Calculated properties

When scheelite-type CaCrO4 is calculated with r²SCAN, the mh* (ab plane) is 3.8 m0 and the effective mass of holes in the c direction is 6.1 m0.

When rhombohedral K4Tb3ErSe8 in R-3m is calculated with r2SCAN+rVV10, the mh* (ab plane) is 0.50 m0 and the effective mass of holes in the c direction is 2.9 m0.

When CoAl2F9 in C2/m is calculated with r2SCAN+U, the hole effective mass at 2 degrees from the direction perpendicular to the bc plane is 6.8 m0 and the hole mass along the b-axis is 21 m0.

When K3AgMg2F9 in C2/m is calculated with r²SCAN, the hole mass along the b-axis is 2.5 m0.

We ran r2SCAN+U on monoclinic NaLaCoWO6 in P21 and found that its hole effective mass at 7° from [10−1] is 3.6 m0, its hole mass along the b-axis is 7.7 m0 and its hole effective mass at 27° from [101] is 23 m0.

When orthorhombic HfO2 in Pmn21 is calculated with r²SCAN, the effective mass of holes in the c direction is 1.9 m0, the mh* (∥ a) is 2.6 m0 and the hole mass along the b-axis is 13 m0.

We ran r2SCAN+U on Rh2O3(II)-type Fe2O3 and found that its effective mass of holes in the c direction is 1.4 m0, its hole mass along the b-axis is 2.1 m0 and its mh* (∥ a) is 3.0 m0.

We ran r2SCAN+rVV10 on triclinic C6H12Cl4N2O2Sn in P-1 and found that its hole band mass in a direction inclined at 2° to [100] is 2.4 m0 and its hole mass 6° off the (010) normal is 10 m0.

We ran r²SCAN on Ac5As2O10Cl in C2/m and found that its mh* (2° from c) is 3.1 m0, its hole mass along the b-axis is 9.6 m0 and its hole effective mass at 2 degrees from the direction perpendicular to the bc plane is 12 m0.

We ran r²SCAN on triclinic YCuW2O8 in P-1 and found that its effective hole mass along a direction 14 degrees from the crystallographic b axis is 2.4 m0, its hole effective mass at 6 degrees from the direction perpendicular to the bc plane is 3.8 m0 and its mh* (7° from c) is 9.5 m0.

We ran r2SCAN+rVV10 on tetragonal SrLa2Se4 in I-42d and found that its mh* (ab plane) is 0.63 m0 and its effective mass of holes in the c direction is 6.8 m0.

When triclinic Bi6TcO12 in P-1 is calculated with r²SCAN, the effective mass of holes in the c direction is 1.7 m0 and the hole effective mass at 20° from [110] is 36 m0.